Simulation summary

Q: What does harmonic transition-state theory on rev-vdW-DF2 give for the surface step CHCHCCHO* + O* → CHCHCCO* + OH* on the (111) face of copper (remark: this method missed its lab check on barriers)?
A: The log10 of the forward rate constant in site⁻¹ s⁻¹ at 200 °C and unit coverages is -0.2, the log10 of the forward rate constant in site⁻¹ s⁻¹ at 300 °C and unit coverages is 2.2, the log10 of the forward rate constant in site⁻¹ s⁻¹ at 400 °C and unit coverages is 3.9 and the log10 of the site-normalized backward rate constant in s⁻¹ at unit coverages, 300 °C is -0.9.

Q: What does harmonic transition-state theory on rev-vdW-DF2 give for the reaction NiCp2* → Ni(cyclo[CCHCHCHCH])(Cp)* + H* on Ni/Si-terminated NiSi(111) precovered with 1.3 (Cp) per nm² (lateral cell area: 1.54 nm²) (remark: this method missed its lab check on clean surfaces' barriers; may be too fast, as any rise to the separated fragments isn't counted)?
A: The 200 °C forward rate constant, log10(k/s⁻¹) is 6.4, the 300 °C forward rate constant, log10(k/s⁻¹) is 7.7 and the 400 °C forward rate constant, log10(k/s⁻¹) is 8.7.

Task: estimate the harmonic transition-state theory on RPBE//rev-vdW-DF2 result for the reaction Ru(EtCp)2* → Ru(cyclo[C(CHCH3)CHCHCHCH])(EtCp)* + H* on Ru(0001) precovered with 7.5 NH per nm² (lateral cell area: 1.59 nm²) (remark: may be too fast, as any rise to the separated fragments isn't counted; the reactant is unbound in this method, so this means little).
Answer: 200 °C forward rate constant, log10(k/s⁻¹) -6.9, 300 °C forward rate constant, log10(k/s⁻¹) -3.5 and 400 °C forward rate constant, log10(k/s⁻¹) -1.1

Task: estimate the harmonic transition-state theory on rev-vdW-DF2 result for CH3N(CH3)CH2CHN(CH2)CH3* → CH3N(CH3)CH2CHN(CH)CH3* + H* on Al/Co-terminated CoAl(110) (remark: this method missed its lab check on barriers).
Answer: 200 °C forward rate constant, log10(k/s⁻¹) 9.2, 300 °C forward rate constant, log10(k/s⁻¹) 9.9, 400 °C forward rate constant, log10(k/s⁻¹) 10.5 and log10 of the site-normalized backward rate constant in s⁻¹ at unit coverages, 300 °C 4.4

Q: What does harmonic transition-state theory on optB88-vdW//rev-vdW-DF2 give for the surface reaction Al(C2H5)3Cl(ads) + TiCl3(ads) → Al(C2H5)2Cl(ads) + Ti(C2H5)Cl3(ads) on Al-terminated Al3Ti(110) (remark: the same calculation in rev-vdW-DF2 missed its lab check on barriers)?
A: The log10 of the forward rate constant in site⁻¹ s⁻¹ at 200 °C and unit coverages is 8.0, the log10 of the forward rate constant in site⁻¹ s⁻¹ at 300 °C and unit coverages is 8.6, the log10 of the forward rate constant in site⁻¹ s⁻¹ at 400 °C and unit coverages is 9.1 and the log10 of the site-normalized backward rate constant in s⁻¹ at unit coverages, 300 °C is 5.2.

Task: estimate the harmonic transition-state theory on RPBE//rev-vdW-DF2 result for splitting of AlH(CH3)2Cl* into AlH(CH3)Cl* + CH3* on the mixed aluminum/nickel-terminated NiAl(110) surface (remark: an earlier saddle may be higher).
Answer: 200 °C forward rate constant, log10(k/s⁻¹) 3.9, 300 °C forward rate constant, log10(k/s⁻¹) 5.2, 400 °C forward rate constant, log10(k/s⁻¹) 6.1 and log10 of the site-normalized backward rate constant in s⁻¹ at unit coverages, 300 °C 4.0

Q: What does harmonic transition-state theory on optB88-vdW//rev-vdW-DF2 give for the reaction TaF3* → TaF2* + F* on N-terminated ε-TaN(10-11) (remark: the same calculation in rev-vdW-DF2 missed its lab check on barriers)?
A: The 200 °C forward rate constant, log10(k/s⁻¹) is 8.4, the 300 °C forward rate constant, log10(k/s⁻¹) is 9.1, the 400 °C forward rate constant, log10(k/s⁻¹) is 9.7, the log10 of the site-normalized backward rate constant in s⁻¹ at unit coverages, 300 °C is 4.3 and the common logarithm of the reaction probability per molecule striking the surface from the gas at 300 °C is 0.0.

Q: What does harmonic transition-state theory on r2SCAN+rVV10//rev-vdW-DF2 give for CH3O* → HCHO* + H* on Al/Sc-terminated Al3Sc(111) (remark: the same calculation in rev-vdW-DF2 missed its lab check on barriers)?
A: The 200 °C forward rate constant, log10(k/s⁻¹) is -0.3, the 300 °C forward rate constant, log10(k/s⁻¹) is 1.9, the 400 °C forward rate constant, log10(k/s⁻¹) is 3.5 and the log10 of the site-normalized backward rate constant in s⁻¹ at unit coverages, 300 °C is 3.5.

Q: What does harmonic transition-state theory on rev-vdW-DF2 give for C2H6(a) → 2 CH3(a) over Ni(111) (remark: this method missed its lab check on barriers)?
A: The 200 °C forward rate constant, log10(k/s⁻¹) is -9.8, the 300 °C forward rate constant, log10(k/s⁻¹) is -6.1, the 400 °C forward rate constant, log10(k/s⁻¹) is -3.6, the log10 of the site-normalized backward rate constant in s⁻¹ at unit coverages, 300 °C is -4.9 and the common logarithm of the reaction probability per molecule striking the surface from the gas at 300 °C is -18.1.

Task: estimate the harmonic transition-state theory on rev-vdW-DF2 result for the conversion of adsorbed CNH2 to adsorbed NH2 plus an adsorbed C atom on the (131) surface of C54-type TiSi2 (Si/Ti-terminated, a < b < c) (remark: this method missed its lab check on barriers; the surface itself rearranges).
Answer: 200 °C forward rate constant, log10(k/s⁻¹) 2.7, 300 °C forward rate constant, log10(k/s⁻¹) 4.6, 400 °C forward rate constant, log10(k/s⁻¹) 6.0 and log10 of the site-normalized backward rate constant in s⁻¹ at unit coverages, 300 °C 2.6

Task: estimate the harmonic transition-state theory on optB88-vdW//rev-vdW-DF2 result for the elementary step Rh(C2H5)Cl2* + * → RhCl2* + C2H5* on Rh(111) (remark: the same calculation in rev-vdW-DF2 missed its lab check on barriers).
Answer: 200 °C forward rate constant, log10(k/s⁻¹) 6.8, 300 °C forward rate constant, log10(k/s⁻¹) 7.7, 400 °C forward rate constant, log10(k/s⁻¹) 8.4 and log10 of the site-normalized backward rate constant in s⁻¹ at unit coverages, 300 °C 6.8

Q: What does harmonic transition-state theory on rev-vdW-DF2 give for the elementary step CH2CHCHC* + * → CHCHCHC* + H* on Ir(111) (remark: this method missed its lab check on barriers)?
A: The 200 °C forward rate constant, log10(k/s⁻¹) is 9.0, the 300 °C forward rate constant, log10(k/s⁻¹) is 9.6, the 400 °C forward rate constant, log10(k/s⁻¹) is 10.1 and the log10 of the site-normalized backward rate constant in s⁻¹ at unit coverages, 300 °C is 8.2.

Task: estimate the harmonic transition-state theory on rev-vdW-DF2 result for the elementary step AlF3* + * → AlF2* + F* on W(110) (remark: this method missed its lab check on barriers).
Answer: 200 °C forward rate constant, log10(k/s⁻¹) 6.5, 300 °C forward rate constant, log10(k/s⁻¹) 7.6, 400 °C forward rate constant, log10(k/s⁻¹) 8.4, log10 of the site-normalized backward rate constant in s⁻¹ at unit coverages, 300 °C 11.0 and common logarithm of the reaction probability per molecule striking the surface from the gas at 300 °C 0.0

Task: estimate the harmonic transition-state theory on r2SCAN+rVV10//rev-vdW-DF2 result for the reaction SiF3I* → SiF2I* + F* on Ru/Si-terminated CsCl-type RuSi(110) (remark: the same calculation in rev-vdW-DF2 missed its lab check on barriers; only an estimate, as no saddle converged).
Answer: 200 °C forward rate constant, log10(k/s⁻¹) 0.6, 300 °C forward rate constant, log10(k/s⁻¹) 2.6, 400 °C forward rate constant, log10(k/s⁻¹) 4.0, log10 of the site-normalized backward rate constant in s⁻¹ at unit coverages, 300 °C -3.4 and common logarithm of the reaction probability per molecule striking the surface from the gas at 300 °C -8.7

Task: estimate the harmonic transition-state theory on optB88-vdW//rev-vdW-DF2 result for the elementary step Mo(OH)Cl3* + * → MoCl3* + OH* on Mo(110) (remark: the same calculation in rev-vdW-DF2 missed its lab check on barriers; the path may rise further; only an estimate, as no saddle converged; further bonds break past the saddle).
Answer: 200 °C forward rate constant, log10(k/s⁻¹) 8.7, 300 °C forward rate constant, log10(k/s⁻¹) 9.5, 400 °C forward rate constant, log10(k/s⁻¹) 10.1 and log10 of the site-normalized backward rate constant in s⁻¹ at unit coverages, 300 °C 13.1

Q: What does harmonic transition-state theory on optB88-vdW//rev-vdW-DF2 give for the reaction (CH3)3CN* → CH3C(CH2)(CH3)N* + H* on Si-terminated Mo5Si3(110) (remark: the same calculation in rev-vdW-DF2 missed its lab check on barriers; the barrier may be too low, as DFT didn't follow the whole path)?
A: The 200 °C forward rate constant, log10(k/s⁻¹) is -4.3, the 300 °C forward rate constant, log10(k/s⁻¹) is -1.4, the 400 °C forward rate constant, log10(k/s⁻¹) is 0.6 and the log10 of the site-normalized backward rate constant in s⁻¹ at unit coverages, 300 °C is -1.0.

Q: What does harmonic transition-state theory on optB88-vdW//rev-vdW-DF2 give for PF3* → PF2* + F* on Al/Ir-terminated IrAl(110) (remark: the same calculation in rev-vdW-DF2 missed its lab check on barriers; no saddle, as the path falls straight to the products)?
A: The 200 °C forward rate constant, log10(k/s⁻¹) is 11.0, the 300 °C forward rate constant, log10(k/s⁻¹) is 11.3, the 400 °C forward rate constant, log10(k/s⁻¹) is 11.5, the log10 of the site-normalized backward rate constant in s⁻¹ at unit coverages, 300 °C is 9.3 and the common logarithm of the reaction probability per molecule striking the surface from the gas at 300 °C is 0.0.

Q: What does harmonic transition-state theory on r2SCAN+rVV10//rev-vdW-DF2 give for C2H5* → C2H4* + H* on the Al-terminated RuAl(100) surface (remark: the same calculation in rev-vdW-DF2 missed its lab check on barriers)?
A: The 200 °C forward rate constant, log10(k/s⁻¹) is 0.0, the 300 °C forward rate constant, log10(k/s⁻¹) is 2.3, the 400 °C forward rate constant, log10(k/s⁻¹) is 3.9 and the log10 of the site-normalized backward rate constant in s⁻¹ at unit coverages, 300 °C is 8.3.

Q: What does harmonic transition-state theory on RPBE//rev-vdW-DF2 give for splitting of CH3NH2* into CH3* + NH2* on the mixed cobalt/silicon-terminated CoSi2(110) surface?
A: The 200 °C forward rate constant, log10(k/s⁻¹) is -8.3, the 300 °C forward rate constant, log10(k/s⁻¹) is -4.6, the 400 °C forward rate constant, log10(k/s⁻¹) is -1.9, the log10 of the site-normalized backward rate constant in s⁻¹ at unit coverages, 300 °C is -9.9 and the common logarithm of the reaction probability per molecule striking the surface from the gas at 300 °C is -16.4.

Task: estimate the harmonic transition-state theory on r2SCAN+rVV10//rev-vdW-DF2 result for the reaction CH2CC* → CHCC* + H* on Si-terminated NiSi2(111) (remark: the same calculation in rev-vdW-DF2 missed its lab check on barriers).
Answer: 200 °C forward rate constant, log10(k/s⁻¹) -3.5, 300 °C forward rate constant, log10(k/s⁻¹) -0.6, 400 °C forward rate constant, log10(k/s⁻¹) 1.5 and log10 of the site-normalized backward rate constant in s⁻¹ at unit coverages, 300 °C 3.2

Task: estimate the harmonic transition-state theory on r2SCAN+rVV10//rev-vdW-DF2 result for SiCl3I* → SiCl2I* + Cl* on Si-terminated TiSi(210) (b < c < a) (remark: the same calculation in rev-vdW-DF2 missed its lab check on barriers; DFT didn't follow the whole path).
Answer: 200 °C forward rate constant, log10(k/s⁻¹) 9.0, 300 °C forward rate constant, log10(k/s⁻¹) 9.6, 400 °C forward rate constant, log10(k/s⁻¹) 10.0, log10 of the site-normalized backward rate constant in s⁻¹ at unit coverages, 300 °C -5.2 and common logarithm of the reaction probability per molecule striking the surface from the gas at 300 °C -0.4

Q: What does harmonic transition-state theory on rev-vdW-DF2 give for the reaction Pt(cod)* → Pt* + cod* on Si-terminated PtSi(011) (axes b < a < c) (cod: 1,5-cyclooctadiene) (remark: this method missed its lab check on barriers; the saddle has no imaginary mode on a rigid slab)?
A: The 200 °C forward rate constant, log10(k/s⁻¹) is -5.0, the 300 °C forward rate constant, log10(k/s⁻¹) is -1.9, the 400 °C forward rate constant, log10(k/s⁻¹) is 0.2 and the log10 of the site-normalized backward rate constant in s⁻¹ at unit coverages, 300 °C is 2.6.

Task: estimate the harmonic transition-state theory on RPBE//rev-vdW-DF2 result for SiH3SiH* dissociation to SiH3* + SiH* on TaSi2(10-12)-Si.
Answer: 200 °C forward rate constant, log10(k/s⁻¹) 5.9, 300 °C forward rate constant, log10(k/s⁻¹) 7.2, 400 °C forward rate constant, log10(k/s⁻¹) 8.1 and log10 of the site-normalized backward rate constant in s⁻¹ at unit coverages, 300 °C 5.0

Q: What does harmonic transition-state theory on optB88-vdW//rev-vdW-DF2 give for the reaction TiCpCl3* + H* → TiCl3* + CpH* on Al-terminated γ-TiAl(110) (remark: the same calculation in rev-vdW-DF2 missed its lab check on barriers; the path may rise further; only an estimate, as no saddle converged)?
A: The log10 of the forward rate constant in site⁻¹ s⁻¹ at 200 °C and unit coverages is 2.5, the log10 of the forward rate constant in site⁻¹ s⁻¹ at 300 °C and unit coverages is 4.1, the log10 of the forward rate constant in site⁻¹ s⁻¹ at 400 °C and unit coverages is 5.3 and the log10 of the site-normalized backward rate constant in s⁻¹ at unit coverages, 300 °C is 8.0.

Q: What does harmonic transition-state theory on r2SCAN+rVV10//rev-vdW-DF2 give for the reaction Co(tmeda)Cl* → Co(tmeda)* + Cl* on Co/Si-terminated CoSi(100) (tmeda: tetramethylethylenediamine) (remark: the same calculation in rev-vdW-DF2 missed its lab check on barriers; the slab's lower magnetic state isn't used)?
A: The 200 °C forward rate constant, log10(k/s⁻¹) is 8.6, the 300 °C forward rate constant, log10(k/s⁻¹) is 9.6, the 400 °C forward rate constant, log10(k/s⁻¹) is 10.1 and the log10 of the site-normalized backward rate constant in s⁻¹ at unit coverages, 300 °C is 13.0.

Task: estimate the harmonic transition-state theory on RPBE//rev-vdW-DF2 result for CH3NH* -> CH3N* + H* on RhSi(011) with the MnP structure, Si-terminated, in the b < a < c setting.
Answer: 200 °C forward rate constant, log10(k/s⁻¹) -5.9, 300 °C forward rate constant, log10(k/s⁻¹) -2.7, 400 °C forward rate constant, log10(k/s⁻¹) -0.5 and log10 of the site-normalized backward rate constant in s⁻¹ at unit coverages, 300 °C 8.2

Task: estimate the harmonic transition-state theory on rev-vdW-DF2 result for *CHNH2 → *CNH2 + *H on t-WSi2(112) (tetragonal phase, Si-terminated) (remark: this method missed its lab check on barriers; the surface itself rearranges).
Answer: 200 °C forward rate constant, log10(k/s⁻¹) 4.3, 300 °C forward rate constant, log10(k/s⁻¹) 5.9 and 400 °C forward rate constant, log10(k/s⁻¹) 7.0

Q: What does harmonic transition-state theory on optB88-vdW//rev-vdW-DF2 give for splitting of BHOC(CH3)(CHC(CH3)(O))* on Co(0001) into co-product adsorbates acetylacetonate (acac*) and BH* (acac: acetylacetonate) (remark: the same calculation in rev-vdW-DF2 missed its lab check on barriers)?
A: The 200 °C forward rate constant, log10(k/s⁻¹) is 1.6, the 300 °C forward rate constant, log10(k/s⁻¹) is 3.6, the 400 °C forward rate constant, log10(k/s⁻¹) is 5.1 and the log10 of the site-normalized backward rate constant in s⁻¹ at unit coverages, 300 °C is 7.4.

Task: estimate the harmonic transition-state theory on r2SCAN+rVV10//rev-vdW-DF2 result for Al(CH3CH(CH2)CH3)(CH3)* → Al(CH3CH(CH2)CH3)* + CH3* on the Al-terminated Al3Ta(110) surface (remark: the same calculation in rev-vdW-DF2 missed its lab check on barriers; no saddle, as the path falls straight to the products).
Answer: 200 °C forward rate constant, log10(k/s⁻¹) 10.0, 300 °C forward rate constant, log10(k/s⁻¹) 10.8, 400 °C forward rate constant, log10(k/s⁻¹) 11.1 and log10 of the site-normalized backward rate constant in s⁻¹ at unit coverages, 300 °C 13.0

Task: estimate the harmonic transition-state theory on rev-vdW-DF2 result for splitting of chemisorbed CH3CHCH2N(CH3)CH3 into adsorbed CH3CHCHN(CH3)CH3 and a hydrogen adatom on Al-terminated θ-CuAl2(001) (remark: this method missed its lab check on barriers).
Answer: 200 °C forward rate constant, log10(k/s⁻¹) 1.2, 300 °C forward rate constant, log10(k/s⁻¹) 3.5, 400 °C forward rate constant, log10(k/s⁻¹) 5.2 and log10 of the site-normalized backward rate constant in s⁻¹ at unit coverages, 300 °C 6.3

Task: estimate the harmonic transition-state theory on RPBE//rev-vdW-DF2 result for the reaction CH2CNH* → CH2CN* + H* on Ni-terminated δ-Ni2Si(100) (axes b < a < c).
Answer: 200 °C forward rate constant, log10(k/s⁻¹) 4.5, 300 °C forward rate constant, log10(k/s⁻¹) 6.2, 400 °C forward rate constant, log10(k/s⁻¹) 7.4, log10 of the site-normalized backward rate constant in s⁻¹ at unit coverages, 300 °C 4.2 and common logarithm of the reaction probability per molecule striking the surface from the gas at 300 °C -1.6

Task: estimate the harmonic transition-state theory on r2SCAN+rVV10//rev-vdW-DF2 result for NHN* → N2* + H* on Hf/N-terminated HfN(100) (remark: the same calculation in rev-vdW-DF2 missed its lab check on barriers; the program warned about an electronic state).
Answer: 200 °C forward rate constant, log10(k/s⁻¹) 5.1, 300 °C forward rate constant, log10(k/s⁻¹) 6.5, 400 °C forward rate constant, log10(k/s⁻¹) 7.5 and log10 of the site-normalized backward rate constant in s⁻¹ at unit coverages, 300 °C 1.9